First-principles data

Formula & Space group & System & Method & Remark & Result \\
\hline
Sn3PtS5Se3 & P3m1 & - & r2SCAN+D3(BJ) & - & unit-cell edge length a 3.690 Å \\
Rh₄Pt₅ & I4/mmm & - & r2SCAN & - & unit-cell edge length a 8.231 Å; c-axis lattice parameter 3.876 Å; density 17.54 g/cm^3; average nearest-neighbor distance ⟨dNN⟩ 2.723 Å; shortest interatomic distance 2.717 Å \\
Y₄Ag₃Zn & P4/mmm & - & PBEsol & without LO-TO splitting & ω_max(Γ) 159 cm⁻¹ \\
Sr₄Pd₃AuZn₄ & Pm & - & LDA & doubtful: it includes the strain energy of another functional's geometry & formation energy -0.52 eV per atom \\
ZrAuGa₂ & P4/mmm & - & HSE06 & - & near-Fermi-level density of states (DOS, window half-width ≈ 0.4 eV) 0.315 states/eV per atom \\
NbW₃S₅Te₃ & P3m1 & chlorine substituting for tellurium (site 1 of 3), site fraction 1/12 & rVV10 & doubtful: the cells may differ in a second way, such as a distortion that only some of them made, so their differences needn't come from the stated change & near-Fermi-level density of states (DOS, window half-width ≈ 0.4 eV) 0.326 states/eV per atom \\
Fe₂CoPd₉ & P4/mmm & zinc substituting for cobalt, site fraction 1/4 & PET-OMat-S (machine-learned potential) & - & substitution energy E_sub -1.53 eV \\
Zr₄Cu₃ & I4/mmm & - & r2SCAN & - & unit-cell edge length a 3.249 Å; c-axis lattice parameter 24.11 Å; density 7.249 g/cm^3; average nearest-neighbor distance ⟨dNN⟩ 2.766 Å; shortest interatomic distance 2.586 Å \\
Nb₃IrPt₂ (110) & P4/mmm & slab thickness = 7.9 Å & HSE06 & - & calculated energy gap 0.00 eV \\
WMo₃S₄Se₄ & Pmm2 & - & GFN1-xTB (tight binding) & doubtful: it relaxed to a cell whose proportions differ from the given one's by over 8% & calculated width of the largest electronic gap close to EF 1.117 eV; calculated gap between the highest occupied and lowest unoccupied levels 1.117 eV \\
Nb₃Se₂ & - & free-standing 2D crystal & r2SCAN+SOC & - & E_vac − EF 4.06 eV \\
YCuP & - & slab model of the (112̄0) surface, ca. 8 Å thick, in the ordered crystal's own setting, outermost Cu sites occupied by Au & PBEsol & - & E_vac − EF 4.47 eV \\
OsGe & P2₁3 & - & PBEsol & - & formation energy 0.07 eV per atom \\
SrVO3 & P21/m & (010) surface, 4.0 Å film & HSE06 & - & maximum atom-resolved spin moment 0.773 μB \\
AgHg₂AlTe₄ & I4̄2m & - & HSE06 & - & calculated width of the largest electronic gap close to EF 0.931 eV; calculated gap between the highest occupied and lowest unoccupied levels 0.931 eV \\
AuSnAs & P1 & neutral tin-on-arsenic antisite defect, cell size N_atoms = 36 & PBEsol & - & calculated gap between the highest occupied and lowest unoccupied levels 0.000 eV \\
Cu₂HgSnSTe₃ & Cm & cadmium substituting for mercury, site fraction 1/4 & r2SCAN+SOC & - & near-Fermi-level density of states (DOS, window half-width ≈ 0.4 eV) 0.103 states/eV per atom \\
V₃W (001) & Cmcm & slab thickness = 8.5 Å & LDA & - & calculated energy gap 0.00 eV \\
Ta₂Nb₂MoSe₁₀ & R3m & neutral tantalum vacancy (site 2 of 2), cell size N_atoms = 45 & r2SCAN+D3(BJ) & - & average outward displacement of the defect's nearest neighbors -0.027 Å; largest host-atom relaxation distance 0.075 Å \\
TaMo (110) & I4/mmm & slab thickness = 4.8 Å & r2SCAN & - & surface formation energy 3.31 J/m² \\
Ir₂Rh (110) & P4/mmm & slab thickness = 7.6 Å & PBEsol & - & surface formation energy 3.23 J/m² \\
Nb₂WMoC₄ (112̄0) & P3m1 & slab thickness = 7.4 Å & HISS & - & near-Fermi-level density of states (DOS, window half-width ≈ 0.2 eV) 0.363 states/eV per atom \\
NbCo₃Ni₃Al & Amm2 & - & AM05 & - & near-Fermi-level density of states (DOS, window half-width ≈ 0.4 eV) 1.026 states/eV per atom; spin polarisation in the vicinity of the Fermi level -36.48 %; maximum atom-resolved spin moment 0.956 μB \\
NiAs-type magnesium telluride & - & chromium substituting for magnesium, site fraction 1/24 & PBEsol+SOC & - & total magnetic moment per cell 4.005 μB; maximum atom-resolved spin moment 3.624 μB; largest absolute orbital contribution to an atom's magnetic moment 0.013 μB \\
MgCd3S2Se2 & R3m & (11-20) surface, 6.3 Å film & AM05 & - & calculated energy gap 2.09 eV \\
Fe₄Co & P3̄m1 & - & PBEsol & - & near-Fermi-level density of states (DOS, window half-width ≈ 0.4 eV) 1.428 states/eV per atom \\
Y₂Au₃AgGa₄ & P4̄m2 & neutral gold vacancy (5-fold site), cell size N_atoms = 30 & rMS-RPBEl & - & near-Fermi-level density of states (DOS, window half-width ≈ 0.4 eV) 0.471 states/eV per atom \\
NbRh₂Zn & I4/mmm & - & r2SCAN+D3(BJ)-ATM & - & formation energy -0.59 eV per atom \\
Ga₅AlP₄Sb₂ & Pmm2 & neutral gallium vacancy (site 2 of 3), 48 atoms per supercell, pure elements as reference & LDA & doubtful: it includes the strain energy of another functional's geometry & ΔEf 2.65 eV \\
B3 lithium chloride & - & lead substituting for lithium, site fraction 1/27 & AM05 & - & total magnetic moment per cell 0.998 μB; maximum atom-resolved spin moment 0.461 μB \\
Ag₂SiTe₃ & Cmc2₁ & - & PBEsol & - & formation energy -0.02 eV per atom \\
Zn₂HfO₄ & Imma & neutral hafnium vacancy, cell size N_atoms = 28 & r2SCAN & doubtful & maximum atom-resolved spin moment 0.743 μB \\